formula & symmetry & case & theory & result \\
\hline
ordered Zr0.5Ti0.5Si (010) & Pmn21 & slab thickness = 13.5 Å & r²SCAN & specific surface energy 2.54 J/m2 \\
MgCdSn2Si4O12 & C2 & - & MACE-MPA-0 (machine-learned potential) & average volume per atom 12.7 Å³/atom \\
NiZr2 & I4/mcm & copper-for-nickel substitution, 25% Cu doping, +1.2% biaxial strain in the (001) plane & LDA & mean density of states in a window of roughly ±0.4 eV centred on EF 1.069 states/eV per atom \\
Hf4CN2 & I4/mmm & - & r²SCAN & mean density of states in a window of roughly ±0.2 eV centred on EF 0.428 states/eV per atom \\